DFT results

According to r2SCAN meta-GGA, SrPdP₂ in No. 63 has a color coordinate L* of 75, a color coordinate a* of 0.00, a CIE 1976 b* coordinate of 18 and a CIELAB chroma C* of 18.
At the r2SCAN meta-GGA level, NiMnTe in No. 216 shows a color coordinate L* of 74, a color coordinate a* of -2, a CIE 1976 b* coordinate of -3 and a CIELAB chroma C* of 4.
According to r2SCAN meta-GGA, Ca3Y3Si4 in Amm2 has a color coordinate L* of 72, a color coordinate a* of 0.00, a CIE 1976 b* coordinate of -2 and a CIELAB chroma C* of 2.
At the r2SCAN meta-GGA level, IrCuGa3 in C2/m shows a color coordinate L* of 75, a color coordinate a* of 2, a CIE 1976 b* coordinate of 1 and a CIELAB chroma C* of 2.